Calculated properties

1. Ca-Ag compound CaAg (Cmcm), DFT-r2SCAN optimised structure, a_0 < c_0 < b_0: DFT (r2SCAN) ρλ along the a axis at constant λ 17.7 ×10⁻¹⁶ Ω m², (ρ₀λ)_b, constant mean free path 15.5 ×10⁻¹⁶ Ω m², product of bulk resistivity and electron mean free path for current along c, with constant mean free path 10.1 ×10⁻¹⁶ Ω m², ρ_0λ from the directionally averaged conductivity in the constant-mean-free-path approximation 13.6 ×10⁻¹⁶ Ω m²
2. HfN (Fm-3m), O migration by the interstitial mechanism: PBEsol + harmonic transition-state theory on rescaled r2SCAN geometries and vibrations (remark: not checked against measurements; most of the impurity would be trapped at vacancies, so a measured diffusivity would be lower) base-10 logarithm of the diffusivity D (m²/s) at 100 °C -39.0, base-10 logarithm of the diffusivity D (m²/s) at 400 °C -24.2, base-10 logarithm of the diffusivity D (m²/s) at 800 °C -17.3, diffusion E_a (local Arrhenius slope, 400 °C) 2.47 eV, log10 D_0 (D_0 in m²/s, T = 400 °C) -5.7
3. an adlayer of SiH3 on W(110), 1.14 nm² cell: rev-vdW-DF2 (remark: lies above a mixture of thinner and denser layers in rev-vdW-DF2) E_f per adsorbate at 1.8 nm⁻² (average, referenced to SiH4(g) and H2(g)) -2.41 eV, E_f per adsorbate at 2.6 nm⁻² (average, referenced to SiH4(g) and H2(g)) -2.40 eV
4. non-crystalline HfO2 carrying 6.7 OH per nm² of surface, surface Hf atom (bonded to 6 O, and to O of the adsorbate; 3.2 Å below the adsorbate-free surface's top heavy atom) beside intact adsorbed AlMe2(OiPr), adsorption density 0.84 nm⁻²: r2SCAN ΔSCF on r2SCAN+rVV10 geometries (remark: its lab check passed, but had no case like this; one small patch, and a learned potential made the glass; less sure for a transition metal in a compound) Hf 4f7/2 binding energy shift relative to the substrate peak 0.33 eV, initial-state part of BE(Hf 4f7/2) − BE(substrate Hf 4f7/2) 0.27 eV, Hf 4f7/2 final-state shift vs. the substrate line 0.06 eV
5. bare Mo(110) slab, reaction Mo(C6H6)2 → C12H11Mo* + H* (by C-H scission) at a full inhibitor layer of (dimethylamino)trimethylsilane (bound by SiMe3(NMe2) → SiC5H14N* + ½ H2; 2.0 per nm²), 1.54 nm² supercell, gas pressure 10 Pa: transition-state theory on r2SCAN+rVV10 (remark: not checked against measurements; a structure isn't fully relaxed; an unconfirmed saddle; the inhibitors move aside, over an unknown barrier; with estimated vibrations) log10 γ (γ = reaction probability per collision) at 250 °C -6.2
6. the aqueous cleavage of the Si-O bond of Si(OH)-O at a corner of the cage Si4O6, whose other corners bear H (a cluster model of SiO2) by HF2⁻, 3 further explicit waters, etchant at 1 mol/L, associative path: ωB97M-V/SMD//B3LYP-D4 (remark: this method missed its lab check) electronic energy ΔE of the prereaction complex referenced to the free reactants -50.0 kJ mol⁻¹, electronic energy of the first transition state (Si-F bond formation) relative to the separated reactants -35.5 kJ mol⁻¹, adduct-intermediate electronic energy measured from the reactants at infinite separation -68.0 kJ mol⁻¹, E_el(TS2, Si–O cleavage) − E_el(separated reactants) -46.6 kJ mol⁻¹, electronic energy of the post-reaction complex with respect to the separated reactants -123.5 kJ mol⁻¹
7. amorphous indium gallium oxide with an atomic In:Ga ratio of 2:1, O atom (bonded to 2 In and 1 Ga; 1.58 Å from the defect) at interstitial H (charge +1; as a hydroxyl; nearest metals In at 2.4 Å, In at 2.6 Å, In at 2.7 Å, In at 2.7 Å and Ga at 2.9 Å): HSE06 on r2SCAN geometries (remark: such values missed their lab check; a learned potential made the glass) ¹⁷O QCC (C_Q) -2.91 MHz
8. amorphous Si3N4 with 4.3 NH2 and 4.3 NH per nm², reaction [C6H4N3]* + MoCl5 → Cl* + [C6H4N3]MoCl4 at a full inhibitor layer of benzotriazole (bound by benzotriazole + NH2* → C6H4N3* + NH3; 3.4 per nm²), less one molecule per cell,, 1.16 nm² cell: r2SCAN+rVV10 (remark: not checked against measurements; its edge-sharing tetrahedra may be unusually reactive; one patch of a glass that a learned potential made; the slab has a lower form) E_TS − E(separated reactants) -0.16 eV, energy barrier with respect to the adsorbed state 1.09 eV, energy of the adsorbed products relative to the separated reactants -0.75 eV, reaction energy to the fully separated products, referenced to the separated reactants 0.26 eV